Computed values

bond scission of adsorbed AlF3 that gives AlF2* and F* on rhodium (100)
functional: harmonic transition-state theory on r2SCAN+rVV10//rev-vdW-DF2
remark: the same calculation in rev-vdW-DF2 missed its lab check on barriers
log10 of the forward rate constant in s⁻¹ at 200 °C: 3.6
log10 of the forward rate constant in s⁻¹ at 300 °C: 5.2
log10 of the forward rate constant in s⁻¹ at 400 °C: 6.3
log10 of the reverse reaction rate per site in s⁻¹ at unit coverages and 300 °C: 11.0
log10 of the reactive sticking coefficient at 300 °C: 0.0

reaction Ru(CH3)Cp(CO)2* → Ru(cyclo[CCHCHCHCH])(CH3)(CO)2* + H* on Ru(0001) precovered with 7.5 CO per nm², lateral cell area: 1.59 nm²
functional: harmonic transition-state theory on optB88-vdW//rev-vdW-DF2
remark: the same calculation in rev-vdW-DF2 missed its lab check on clean surfaces' barriers; may be too fast, as any rise to the separated fragments isn't counted
log10 of the forward rate constant in s⁻¹ at 200 °C: 6.0
log10 of the forward rate constant in s⁻¹ at 300 °C: 7.2
log10 of the forward rate constant in s⁻¹ at 400 °C: 8.1
log10 of the reactive sticking probability at 300 °C, assuming no blocking by the layer: 0.0

H loss from adsorbed CH3OH to give CH2OH* and H* on Ir(111) after preadsorption of 1.9 C5H5 per nm², lateral cell area: 1.61 nm²
functional: harmonic transition-state theory on rev-vdW-DF2
remark: this method missed its lab check on clean surfaces' barriers; the layer has a lower arrangement that the search missed
log10 of the forward rate constant in s⁻¹ at 200 °C: 4.9
log10 of the forward rate constant in s⁻¹ at 300 °C: 6.1
log10 of the forward rate constant in s⁻¹ at 400 °C: 6.9
log10 of the reverse reaction rate per site in s⁻¹ at unit coverages and 300 °C: 5.2

reaction MoH2(EtCp)2* → MoH2(EtCp)* + (EtCp)* on Mo(110) precovered with 1.7 (EtCp) per nm², lateral cell area: 1.75 nm²
functional: harmonic transition-state theory on r2SCAN+rVV10//rev-vdW-DF2
remark: the same calculation in rev-vdW-DF2 missed its lab check on clean surfaces' barriers; an adsorbate's ring lies on the surface, and has nearly left its metal; only an estimate, as no saddle converged; may be too fast, as any rise to the separated fragments isn't counted
log10 of the forward rate constant in s⁻¹ at 200 °C: 4.2
log10 of the forward rate constant in s⁻¹ at 300 °C: 5.7
log10 of the forward rate constant in s⁻¹ at 400 °C: 6.7